DFT results

A Sc atom occupying a Ti lattice site (ScTi) in Al2Cu2Pd2TiZr (No. 115) (1 out of 4) was studied in r2SCAN meta-GGA, where its length of lattice vector a equals 4.391 Å, its length of lattice vector c equals 6.300 Å, its average bond length at the dopant site (8 nearest neighbors) equals 2.735 Å and its volumetric strain based on volume per atom equals 1.007 %.
A sheet of WTaS2Se2 was studied in r2SCAN meta-GGA, where its length of lattice vector a equals 3.335 Å, its b equals 5.788 Å and its thickness between the outermost atoms equals 3.220 Å.
AlInB4N6 (No. 156) was studied in GGA-PBEsol, where its modulus of rigidity (Hill average) equals 150.5 GPa, its polycrystalline Young's modulus (Hill) equals 378.0 GPa, its C11 equals 440.6 GPa, its C12 equals 134.2 GPa and its C13 equals 132.4 GPa.
MnCoSi2 (C2/m) was studied in r2SCAN meta-GGA, where its cell volume per atom equals 10.3 Å3/atom.
Within r2SCAN+SOC, the (100) surface plane of Sn2ZnLu (No. 129) (4.3 Å thick film) (remark: doubtful) is found to have a density of states within about 0.2 eV of the Fermi energy of 0.457 states/eV per atom.
The (11-20) surface plane of ZnMgSSe (No. 160) (4.0 Å thick film) was studied in GGA-PBEsol, where its theoretical minimum direct band gap equals 2.932 eV.
Within r2SCAN meta-GGA, the (110) surface of MgCu2In (Fm-3m) (4.4 Å film) (remark: doubtful) is found to have a density of states within about 0.2 eV of the Fermi energy of 0.282 states/eV per atom.
Co2RhNb2 (No. 127) was studied in r2SCAN meta-GGA, where its enthalpy of formation equals -0.20 eV atom⁻¹.
Within r2SCAN+SOC, Sb substituting for Si in Y5Si3 (P63/mcm) (1 in 12) (remark: doubtful: it includes the strain energy of another functional's geometry) is found to have a ΔE_sub of -0.83 eV.
The (11-20) surface plane of TiZrHf2N4 (No. 166) (7.9 Å thick film) was studied in r2SCAN meta-GGA, where its work function φ equals 3.28 eV.
A Lu atom occupying a Sr lattice site (LuSr) in Ca3SrO4 (No. 221) (1 out of 4) was studied in HSE06 hybrid DFT (remark: doubtful), where its total spin moment per cell equals 0.000 μ_B and its largest single-site spin moment (m_max) equals 0.000 μ_B.
Within rVV10, Hf2ZrTiSe8 (P2/m) is found to have a cell volume per atom of 25.1 Å3/atom.
Within HSE06 hybrid DFT, CdZn3S3Se (Pma2) is found to have a theoretical width of the largest electronic gap close to EF of 2.643 eV and a theoretical energy of the lowest unoccupied state relative to the highest occupied state of 2.643 eV.
A Mn atom occupying an Ir lattice site (MnIr) (next to 6 Gd and 3 In) in InIrGd (No. 157) (1 out of 9) was studied in HSE06 hybrid DFT, where its density of states within about 0.4 eV of the Fermi energy equals 0.543 states/eV per atom, its spin polarization near the Fermi level equals 5.84 %, its total spin moment per cell equals 70.2 μ_B and its largest single-site spin moment (m_max) equals 7.152 μ_B.
Within r2SCAN meta-GGA, a neutral Au-on-Pd antisite (AuPd) in Au5Pd2Mg (No. 55) (32 atoms per supercell, pure elements as reference) is found to have an energy of formation of 0.40 eV.
The (11-20) surface plane of ruthenium monoboride (RuB) (No. 187) (8.5 Å thick film) was studied in GGA-PBEsol, where its theoretical bandgap equals 0.00 eV.
A (110) film of Al2Ni2PtRu (thickness ≈ 8 Å, Ag substituted for the outermost Al) was studied in GGA-PBEsol, where its average nearest-neighbor distance equals 2.451 Å, its thickness between the outermost atoms equals 6.732 Å and its distance from a substituted site to the nearest host atom in the film equals 2.499 Å.
Within DD-RSH-CAM, a neutral Al-on-Y antisite (AlY) in AlYN2 (No. 115) (supercell of 32 atoms) is found to have a theoretical width of the largest electronic gap close to EF of 2.798 eV and a theoretical energy of the lowest unoccupied state relative to the highest occupied state of 2.798 eV.
Within PET-OMat-S (machine-learned potential), NiRu5Nb4 (No. 12) is found to have a bulk elastic modulus of 228 GPa.
The (010) surface plane of CsHS2O7 (No. 2) (7.6 Å thick film) was studied in DFT-LDA, where its ionization potential equals 7.88 eV.
CaBa5 (No. 189) was studied in HSE06 hybrid DFT, where its density of states within about 0.2 eV of the Fermi energy equals 1.162 states/eV per atom.
Within BEEF-vdW, a neutral As-on-In antisite (AsIn) in GaIn2BAs4 (No. 25) (supercell of 32 atoms) is found to have a theoretical energy of the lowest unoccupied state relative to the highest occupied state of 0.000 eV.
Within GGA-PBEsol, the (100) surface plane of CdKRbO2 (No. 107) (8.0 Å thick film) is found to have an electron affinity (EA) of 1.57 eV.
Within GGA-PBEsol, the (11-20) surface of Sn3Ge4C (P3m1) (8.1 Å film) is found to have a density of states within about 0.2 eV of the Fermi energy of 0.349 states/eV per atom.
Within r2SCAN meta-GGA, the (100) surface plane of UAsS (No. 129) (3.8 Å thick film) (remark: doubtful) is found to have a work function φ of 5.24 eV.
AuFe2Hf5 (No. 140) was studied in GGA-PBEsol, where its density of states within about 0.4 eV of the Fermi energy equals 0.903 states/eV per atom.
Within r2SCAN+rVV10, SnSCNF (No. 62) is found to have an enthalpy of formation of -0.71 eV atom⁻¹.
Ga substituting for Bi in Y2BiO2 (I4/mmm) (1 in 5) was studied in HSE06 hybrid DFT, where its ΔE_sub equals 1.46 eV.
A neutral Mo-on-Mn antisite (MoMn) in Mn3CrMo2 (No. 166) (24 atoms per supercell, pure elements as reference) was studied in r2SCAN meta-GGA, where its energy of formation equals 0.63 eV.
A Cd atom occupying a Sc lattice site (CdSc) (next to 12 Co, 1 Sc and 3 Zr) in Co8ZrSc3 (No. 160) (1 out of 9) was studied in r2SCAN meta-GGA, where its length of lattice vector a equals 4.881 Å, its length of lattice vector c equals 23.94 Å and its volumetric strain based on volume per atom equals 5.179 %.
Within HISS, VMgO3 (No. 63) (remark: doubtful) is found to have a theoretical width of the largest electronic gap close to EF of 5.417 eV.
Within mTASK, Cd4BeSe4S (No. 82) is found to have a directionally averaged hole effective mass (harmonic mean) of 0.391 m₀.